DFT results

r2SCAN+rVV10 gives a wurtzite-type Al$_{0.86}$Sc$_{0.14}$N(0001) capacitor with Ta-terminated TaN(111) electrodes at zero bias (single-domain ordered alloy film of 8 cation planes, less abundant cation in zigzag chains, atomically sharp contacts to rock-salt TaN strained to the film, first plane at the interface P points away from) (remark: not checked against measurements; an electrode reconstructed) a density of states at the Fermi level in cation plane 1 of 0.016 per eV per cation, a density of states at the Fermi level in cation plane 2 of 0.0012 per eV per cation, a density of states at the Fermi level in cation plane 3 of 0.00014 per eV per cation, a density of states at the Fermi level in cation plane 4 of 1.8e-05 per eV per cation, a density of states at the Fermi level in cation plane 5 of 2e-05 per eV per cation and a density of states at the Fermi level in cation plane 6 of 0.00015 per eV per cation.
r2SCAN+rVV10 predicts that a wurtzite-structured Zn$_{0.67}$Mg$_{0.33}$O(0001) thin film with tungsten-terminated WN(0001) top and bottom electrodes shorted together (8 cation planes thick, ordered alloy with zigzag chains of the rarer cation, NiAs-type WN strained to fit the film, single domain, planes counted from the interface that the polarization points away from) (remark: not checked against measurements; an interface reacted) has a density of states at the Fermi level in cation plane 1 of 0.032 per eV per cation, a density of states at the Fermi level in cation plane 2 of 0.011 per eV per cation, a density of states at the Fermi level in cation plane 3 of 0.0079 per eV per cation, a density of states at the Fermi level in cation plane 4 of 0.0050 per eV per cation, a density of states at the Fermi level in cation plane 5 of 0.0050 per eV per cation and a density of states at the Fermi level in cation plane 6 of 0.0084 per eV per cation.
r2SCAN+rVV10 predicts that a shorted capacitor of wurtzite Zn0.67Mg0.33O (0001) between N-ended VN(111) electrodes (8 cation planes thick, ordered alloy with zigzag chains of the rarer cation, rock-salt VN strained to fit the film, abrupt single-domain model, planes counted from the interface that the polarization points away from) (remark: not checked against measurements; an electrode reconstructed) has a density of states at the Fermi level in cation plane 1 of 0.0033 per eV per cation, a density of states at the Fermi level in cation plane 2 of 0.00011 per eV per cation, a density of states at the Fermi level in cation plane 3 of 1.4e-05 per eV per cation, a density of states at the Fermi level in cation plane 4 of 2e-06 per eV per cation, a density of states at the Fermi level in cation plane 5 of 8.2e-06 per eV per cation and a density of states at the Fermi level in cation plane 6 of 9.2e-05 per eV per cation.
r2SCAN+rVV10 gives a short-circuited Pt(111)/wurtzite AlN(0001)/Pt(111) capacitor (8 cation planes thick, fcc Pt strained to fit the film, abrupt single-domain model, with 1 N removed and 1 O added for each outermost cation at its top interface, polarized toward the top interface, planes counted from the interface that the polarization points away from) (remark: not checked against measurements; an electrode reconstructed) a density of states at the Fermi level in cation plane 1 of 0.0070 per eV per cation, a density of states at the Fermi level in cation plane 2 of 0.0010 per eV per cation, a density of states at the Fermi level in cation plane 3 of 0.00011 per eV per cation, a density of states at the Fermi level in cation plane 4 of 1.3e-05 per eV per cation, a density of states at the Fermi level in cation plane 5 of 2e-05 per eV per cation and a density of states at the Fermi level in cation plane 6 of 0.00015 per eV per cation.
r2SCAN+rVV10 gives a shorted capacitor of polar (Pca21) ZrO2 (001) between Ti-ended TiN(111) electrodes (8 cation planes thick, rock-salt TiN strained to fit the film, abrupt single-domain model, polarization counted from cubic fluorite, with 1/2 O added for each outermost cation at its top interface, polarized toward the top interface, planes counted from the interface that the polarization points away from) (remark: not checked against measurements) a density of states at the Fermi level in cation plane 1 of 0.25 per eV per cation, a density of states at the Fermi level in cation plane 2 of 0.019 per eV per cation, a density of states at the Fermi level in cation plane 3 of 0.0023 per eV per cation, a density of states at the Fermi level in cation plane 4 of 0.00062 per eV per cation, a density of states at the Fermi level in cation plane 5 of 0.0025 per eV per cation and a density of states at the Fermi level in cation plane 6 of 0.030 per eV per cation.
r2SCAN+rVV10 predicts that a shorted capacitor of wurtzite Al0.67Sc0.33N (0001) between Mo(110) electrodes (8 cation planes thick, ordered alloy with zigzag chains of the rarer cation, bcc Mo strained to fit the film, single domain, with Y in place of all the outermost cations at its top interface, polarized toward the top interface, planes counted from the interface that the polarization points away from) (remark: not checked against measurements; an interface reacted) has a density of states at the Fermi level in cation plane 1 of 0.041 per eV per cation, a density of states at the Fermi level in cation plane 2 of 0.0043 per eV per cation, a density of states at the Fermi level in cation plane 3 of 0.00054 per eV per cation, a density of states at the Fermi level in cation plane 4 of 0.00010 per eV per cation, a density of states at the Fermi level in cation plane 5 of 0.00041 per eV per cation and a density of states at the Fermi level in cation plane 6 of 0.0018 per eV per cation.